{"compound": "Ti2VCN2", "space_group": "R3m, #160", "method": "r2SCAN", "formation energy from the elements [eV/atom]": -1.4}
{"compound": "CaRuInGe2", "space_group": "C2/m, #12", "method": "r2SCAN", "formation energy from the elements [eV/atom]": -0.4}
{"compound": "SrBe(CO3)2", "space_group": "C2", "method": "HSE06", "formation energy from the elements [eV/atom]": -2.2}
{"compound": "CuAuCrO5", "space_group": "R-3", "method": "r2SCAN+U", "formation energy from the elements [eV/atom]": -1.0}
{"compound": "In3B4", "space_group": "C2/m, #12", "method": "r2SCAN", "formation energy from the elements [eV/atom]": 0.0}
{"compound": "CaCd2P2", "space_group": "P-3m1, #164", "method": "r2SCAN", "formation energy from the elements [eV/atom]": -0.7}
{"compound": "Ru3S5F2", "space_group": "R-3", "method": "r2SCAN+rVV10", "formation energy from the elements [eV/atom]": -0.9}
{"compound": "Mg2PtAu", "space_group": "Fm-3m, #225", "method": "r2SCAN", "formation energy from the elements [eV/atom]": -0.7}
{"compound": "Rh5Ge3", "space_group": "Pbam, #55", "method": "r2SCAN", "formation energy from the elements [eV/atom]": -0.5}
{"compound": "CuHgPCl", "space_group": "C2/m", "method": "r2SCAN+rVV10", "formation energy from the elements [eV/atom]": -0.3}
{"compound": "molybdenum dioxide (MoO2)", "space_group": "Pbcn, #60", "method": "r2SCAN+U", "formation energy from the elements [eV/atom]": -2.0, "observed": "MoO2 (P21/c): formation enthalpy = -588 kJ/mol (298 K)"}
{"compound": "Lu2MgSnO6", "space_group": "P2_1/c, #14", "method": "r2SCAN", "formation energy from the elements [eV/atom]": -3.1}
{"compound": "dhcp lanthanum", "space_group": "P6_3/mmc, #194", "method": "r2SCAN", "formation energy from the elements [eV/atom]": 0.0}
{"compound": "Rh2Si2Se", "space_group": "Pnma, #62", "method": "r2SCAN+rVV10", "formation energy from the elements [eV/atom]": -0.6}
{"compound": "MgZn3S4", "space_group": "I4/mmm", "method": "r2SCAN", "formation energy from the elements [eV/atom]": -0.9}
{"compound": "NiCoTe3", "space_group": "C2/m, #12", "method": "r2SCAN+rVV10", "formation energy from the elements [eV/atom]": -0.2}
{"compound": "GdZrO4", "space_group": "P-1, #2", "method": "r2SCAN", "formation energy from the elements [eV/atom]": -3.4}
{"compound": "Ti2CrPt", "space_group": "Fm-3m", "method": "PBEsol", "formation energy from the elements [eV/atom]": -0.5}
{"compound": "W3SiN5", "space_group": "P321, #150", "method": "r2SCAN", "formation energy from the elements [eV/atom]": -0.7}
{"compound": "Ga3C", "space_group": "P-3m1", "method": "r2SCAN", "formation energy from the elements [eV/atom]": 0.4}
{"compound": "Ti2VTeSe4", "space_group": "P-1, #2", "method": "r2SCAN+rVV10", "formation energy from the elements [eV/atom]": -1.1}
{"compound": "Be5Te3Se2", "space_group": "I-4m2, #119", "method": "r2SCAN", "formation energy from the elements [eV/atom]": -0.6}
{"compound": "MgMn2Al", "space_group": "Fm-3m, #225", "method": "r2SCAN", "formation energy from the elements [eV/atom]": -0.1}
{"compound": "manganese(II) orthosilicate (Mn2SiO4)", "space_group": "Fddd, #70", "method": "r2SCAN", "formation energy from the elements [eV/atom]": -2.4, "observed": "Mn2SiO4 (tephroite, Pnma): formation enthalpy = -413.3 kcal/mol (298 K)"}